orthorhombic Tb2In3Pb3 (Pmmm, no. 47) by r²SCAN+rVV10 → crystal density 10.21 g/cm³, E_compound − E_competing phases 13 meV/atom, N(EF) 0.41 per eV per atom
tetragonal AgInTe2 (P-4m2, no. 115) by r²SCAN+rVV10 → crystal density 5.94 g/cm³, E_compound − E_competing phases 10 meV/atom, E_coh 3.02 eV per atom; vs expt.: AgInTe2 (I-42d): cohesive energy 2.68 eV per atom (heat of atomization); AgInTe2 (chalcopyrite, I-42d): density 6.08 g/cm³
orthorhombic Mg2Pd4CdTl (Pbam, no. 55) by r2SCAN meta-GGA → crystal density 9.69 g/cm³, E_compound − E_competing phases 76 meV/atom, E_coh 3.34 eV per atom, N(EF) 0.38 per eV per atom
Mg2Zr5O12 (P1) by r2SCAN meta-GGA → crystal density 5.26 g/cm³, E_compound − E_competing phases 32 meV/atom, E_coh 7.02 eV per atom
tetragonal LaSF (P4/nmm, no. 129) by r2SCAN meta-GGA → crystal density 5.50 g/cm³, E_compound − E_competing phases -42 meV/atom, E_coh 6.05 eV per atom; vs expt.: density 5.54 g/cm³ (tetragonal PbFCl type, 298 K, directly measured, not X-ray)
tetragonal Hf3Sb (I-4, no. 82), without spin polarization by r2SCAN meta-GGA → crystal density 12.28 g/cm³, E_coh 5.85 eV per atom, N(EF) 0.547 per eV per atom; vs expt.: Hf3Sb (Fe3P type, I-4): density 12.37 g/cm³ (X-ray density, X-ray powder diffraction)
orthorhombic BaAg2GeS4 (I222, no. 23), without spin polarization by r2SCAN meta-GGA → crystal density 4.80 g/cm³, E_coh 3.85 eV per atom; vs expt.: BaAg2GeS4 (tetragonal, I-42m): density 4.898 g/cm³ (calculated from X-ray cell)
orthorhombic CuFeO(PO4) (Pnma, no. 62) by r²SCAN+U → crystal density 4.41 g/cm³, E_compound − E_competing phases -14 meV/atom
monoclinic NbSi15B8P8 (C2, no. 5) by r²SCANh → crystal density 2.87 g/cm³, E_compound − E_competing phases 162 meV/atom
TiSn2S4 (Pbam) by r²SCAN+rVV10 → crystal density 3.96 g/cm³, E_compound − E_competing phases 39 meV/atom, E_coh 4.36 eV per atom
Ag3ZnF6 (P21/c) by r2SCAN meta-GGA → crystal density 6.16 g/cm³, E_compound − E_competing phases 15 meV/atom, E_coh 3.17 eV per atom
MnPd3Cu4 (Im-3m) by r2SCAN meta-GGA → crystal density 9.86 g/cm³, E_compound − E_competing phases 80 meV/atom, E_coh 4.04 eV per atom, N(EF) 0.31 per eV per atom
monoclinic Cs4Cu3F10 (C2/m, no. 12) by r²SCAN+U+rVV10 → crystal density 5.04 g/cm³, E_compound − E_competing phases 2 meV/atom
monoclinic Ni40Si16C (C2/m, no. 12), without spin polarization by r2SCAN meta-GGA → crystal density 7.60 g/cm³, E_coh 5.07 eV per atom, N(EF) 0.492 per eV per atom
tetragonal AgZn2BO4 (I-4, no. 82) by r2SCAN meta-GGA → crystal density 6.16 g/cm³, E_compound − E_competing phases 141 meV/atom, E_coh 4.46 eV per atom
monoclinic CaSi2O5 by r²SCAN+rVV10 → crystal density 3.67 g/cm³, E_compound − E_competing phases 34 meV/atom, E_coh 6.45 eV per atom
Sm2Te3 (Pnma) by r2SCAN meta-GGA → crystal density 7.10 g/cm³, E_compound − E_competing phases -59 meV/atom; vs expt.: density 7.31 g/cm³ (orthorhombic)
rhombohedral SrBi2Te4 (R-3m, no. 166) by r²SCAN+rVV10 → crystal density 6.72 g/cm³, E_compound − E_competing phases 41 meV/atom, E_coh 3.15 eV per atom
Sr6SnO8 (Fm-3m) by r2SCAN meta-GGA → crystal density 4.93 g/cm³, E_compound − E_competing phases 30 meV/atom, E_coh 5.22 eV per atom
Ti3Se4 (P63/m) by r²SCAN+rVV10 → crystal density 5.11 g/cm³, E_compound − E_competing phases -16 meV/atom, E_coh 5.02 eV per atom, N(EF) 0.29 per eV per atom
trigonal FeCo6Al5 (P-3m1, no. 164) by r2SCAN meta-GGA → crystal density 6.62 g/cm³, E_compound − E_competing phases 20 meV/atom, E_coh 4.72 eV per atom, N(EF) 0.35 per eV per atom
Sr16Y7ScTa8O48 (I4/m) by r2SCAN meta-GGA → crystal density 6.35 g/cm³, E_compound − E_competing phases 17 meV/atom, E_coh 6.71 eV per atom
tetragonal CrNi6In (P4/mmm, no. 123) by r2SCAN meta-GGA → crystal density 9.17 g/cm³, E_compound − E_competing phases 48 meV/atom, E_coh 4.23 eV per atom, N(EF) 0.99 per eV per atom
cubic BaSnO3 by r2SCAN meta-GGA → crystal density 7.16 g/cm³, E_compound − E_competing phases -36 meV/atom, E_coh 5.23 eV per atom; vs expt.: density 7.24 g/cm³ (cubic, 298 K)
monazite-type BiPO4 (P21/c), no spin by r2SCAN meta-GGA → crystal density 6.79 g/cm³, E_coh 4.93 eV per atom; vs expt.: BiPO4 (P21/m): density 6.323 g/cm³
B11 TiAg (P4/nmm, no. 129) by r2SCAN meta-GGA → crystal density 7.55 g/cm³, E_coh 3.83 eV per atom, N(EF) 0.33 per eV per atom
orthorhombic CaTe3 (Cmcm, no. 63) by r²SCAN+rVV10 → crystal density 5.61 g/cm³, E_coh 3.23 eV per atom, N(EF) 0.667 per eV per atom
elpasolite Cs2NaYBr6 (Fm-3m) by r²SCAN+rVV10 → crystal density 4.04 g/cm³, E_compound − E_competing phases -11 meV/atom, E_coh 3.70 eV per atom; vs expt.: Cs2NaYBr6 (Fm-3m): density 3.9 g/cm³ (Ce-doped)
tetragonal La3Mg3Ru2 (P4/mmm, no. 123) by r2SCAN meta-GGA → crystal density 5.74 g/cm³, E_compound − E_competing phases 119 meV/atom, E_coh 3.81 eV per atom, N(EF) 0.48 per eV per atom
olivine Mg2GeO4 by r2SCAN meta-GGA → crystal density 4.04 g/cm³, E_compound − E_competing phases 18 meV/atom, E_coh 5.22 eV per atom; vs expt.: density 4.04 g/cm³ (olivine)
trigonal InRu2O6 (P-3m1, no. 164) by r2SCAN meta-GGA → crystal density 6.32 g/cm³, E_compound − E_competing phases 78 meV/atom, E_coh 4.79 eV per atom, N(EF) 0.31 per eV per atom
ScZr2Bi (Cmcm) by r2SCAN meta-GGA → crystal density 7.43 g/cm³, E_compound − E_competing phases -25 meV/atom, E_coh 4.88 eV per atom, N(EF) 0.92 per eV per atom